Computed values

Within r2SCAN, Y6AgSe5 (#12) is found to have an Ag 4d PDOS per atom integrated over occupied states of 9.7, a band center ε_4d − EF of occupied Ag states of -5.66 eV, an Y 4d PDOS per atom integrated over occupied states of 2.2, a Se 4p PDOS per atom integrated over occupied states of 4.6 and a band center ε_4p − EF of occupied Se states of -4.99 eV.
BaSiF (#166) was studied in r2SCAN, where its Ba 5p PDOS per atom integrated over occupied states equals 5.9, its centroid of the occupied Ba 5p PDOS (E_VBM = 0) equals -13.82 eV, its Si 3p PDOS per atom integrated over occupied states equals 3.1, its centroid of the occupied Si 3p PDOS (E_VBM = 0) equals -2.92 eV, its F 2p PDOS per atom integrated over occupied states equals 5.7 and its centroid of the occupied F 2p PDOS (E_VBM = 0) equals -6.49 eV.
Within r2SCAN, LaRhAl4 (#63) is found to have an Al 3p PDOS per atom integrated over occupied states of 2.0 and a band center ε_3p − EF of occupied Al states of -3.07 eV.
Within r2SCAN+rVV10, SrCeAs2 (#194) is found to have a Ce 5d PDOS per atom integrated over occupied states of 2.3, a Ce 4f PDOS per atom integrated over occupied states of 1.0, a centroid of the occupied Ce 4f PDOS (E_VBM = 0) of -0.51 eV, an As 4s PDOS per atom integrated over occupied states of 1.6, a centroid of the occupied As 4s PDOS (E_VBM = 0) of -9.33 eV and an As 4p PDOS per atom integrated over occupied states of 4.0.
Within r2SCAN+rVV10, K2AsP2 (#69) is found to have a P 3p PDOS per atom integrated over occupied states of 3.8 and a centroid of the occupied P 3p PDOS (E_VBM = 0) of -3.45 eV.
Within r2SCAN, Sc2HfRh4Zn (#166) is found to have a Sc 3d PDOS per atom integrated over occupied states of 1.8, a band center ε_3d − EF of occupied Sc states of -2.87 eV, a Hf 5d PDOS per atom integrated over occupied states of 2.8, a band center ε_5d − EF of occupied Hf states of -3.41 eV, a Rh 4d PDOS per atom integrated over occupied states of 8.4 and a band center ε_4d − EF of occupied Rh states of -3.05 eV.
Within r2SCAN+U, MnAsO4 (#14) is found to have an O 2p PDOS per atom integrated over occupied states of 5.0 and a centroid of the occupied O 2p PDOS (E_VBM = 0) of -3.27 eV.
La6Pt4Sn (#63) was studied in r2SCAN, where its La 5d PDOS per atom integrated over occupied states equals 2.0, its band center ε_5d − EF of occupied La states equals -2.50 eV, its La 4f PDOS per atom integrated over occupied states equals 0.2, its band center ε_4f − EF of occupied La states equals -2.38 eV, its Pt 5d PDOS per atom integrated over occupied states equals 8.9 and its band center ε_5d − EF of occupied Pt states equals -3.65 eV.